First-principles data

rVV10 predicts that a neutral tantalum-on-tungsten antisite (Ta_{W}) (next to 3 Se and 3 Te) in TaW3Se5Te3 in Pm, no. 6 (supercell of 24 atoms) has a mean density of states in a window of roughly ±0.4 eV centred on EF of 0.415 states/eV per atom.

MS-B86bl gives a neutral silicon self-interstitial (Si_{i}) in Ga3SiCN3 in Pm, no. 6 (relative to the pure elements, supercell of 32 atoms) (remark: doubtful: it includes the strain energy of another functional's geometry) a ΔEf of 8.64 eV.

DFT (PBEsol) predicts that a substitutional titanium impurity at the indium site (Ti_{In}) in InAl4P2As3 in I-4m2, no. 119 (1 out of 5) has a substitutional energy of 0.10 eV.

PET-OMat-S (machine-learned potential) predicts that a neutral aluminum vacancy (V_{Al}) in Hf2TaAlC3 in R3m, no. 160 (relative to the pure elements, supercell of 28 atoms) has a ΔEf of 3.81 eV.

HSE06 hybrid DFT gives the (11-20) surface of ScRu2CoGa4 in R-3m (8.5 Å film) a computed electronic band gap of 0.00 eV.

DFT (PBEsol) predicts that Pb substituting for In in Cu17In2 in R-3m (1 in 4) has a mean density of states in a window of roughly ±0.4 eV centred on EF of 0.351 states/eV per atom.

PET-OMAD-S (machine-learned potential) predicts that Na4Lu4Se5S3 in Cm, no. 8 has a G_Hill of 25.56 GPa, an E_Hill of 63.56 GPa, a max. Γ phonon freq. (computed cell) of 247.3 cm⁻¹, a ΔH_mix relative to NaLuSe2 (R-3m) and NaLuS2 (R-3m) of 2.917 meV per atom, an isotropic Poisson ratio (VRH) of 0.244 and a longitudinal wave velocity of the polycrystalline aggregate of 3.622 km/s.

DFT (PBEsol) gives Ta4Cr3C7 in R3, no. 146 a mean density of states in a window of roughly ±0.4 eV centred on EF of 0.505 states/eV per atom, a spin polarization ratio near the Fermi energy of 25.97 %, a G_Hill of 184.0 GPa, an E_Hill of 453.4 GPa, a C11 of 511.5 GPa and a C12 of 137.5 GPa.